Computed values

an adlayer of RuCp on Ru(10-11), 1.59 nm² cell by r²SCAN+rVV10//rev-vdW-DF2 (remark: not checked against measurements) -> adlayer formation energy per adsorbate at 0.6/nm², with bulk Ru, gaseous CH4 and gaseous H2 as reference states 4.77 eV, adlayer formation energy per adsorbate at 1.3/nm², with bulk Ru, gaseous CH4 and gaseous H2 as reference states 4.79 eV, adlayer formation energy per adsorbate at 1.9/nm², with bulk Ru, gaseous CH4 and gaseous H2 as reference states 4.85 eV, adlayer formation energy per adsorbate at 2.5/nm², with bulk Ru, gaseous CH4 and gaseous H2 as reference states 4.86 eV, adlayer formation energy per adsorbate at 3.2/nm², with bulk Ru, gaseous CH4 and gaseous H2 as reference states 4.97 eV, adlayer formation energy per adsorbate at 3.8/nm², with bulk Ru, gaseous CH4 and gaseous H2 as reference states 5.04 eV
an adlayer of CH2CHCH2 on Mo(321), 1.11 nm² cell by optB88-vdW//rev-vdW-DF2 (remark: a forced packing, past saturation) -> ΔE_f per adsorbate at 8.1 nm^-2 vs. CH4(g) and H2(g), mean 2.88 eV
an adlayer of CH on Si/Ti-terminated C54-TiSi2(131) (axes a < b < c), 1.11 nm² cell by rev-vdW-DF2 (remark: not checked against measurements; the surface itself rearranges) -> ΔE_f per adsorbate at 10.9 nm^-2 vs. CH4(g) and H2(g), mean 1.26 eV
adlayer of RhCp on Rh(211), in-plane cell area 1.07 nm² by RPBE//rev-vdW-DF2 (remark: not checked against measurements) -> adlayer formation energy per adsorbate at 0.9/nm², with bulk Rh, gaseous CH4 and gaseous H2 as reference states 5.54 eV, adlayer formation energy per adsorbate at 1.9/nm², with bulk Rh, gaseous CH4 and gaseous H2 as reference states 5.61 eV, adlayer formation energy per adsorbate at 2.8/nm², with bulk Rh, gaseous CH4 and gaseous H2 as reference states 6.00 eV, adlayer formation energy per adsorbate at 3.7/nm², with bulk Rh, gaseous CH4 and gaseous H2 as reference states 6.35 eV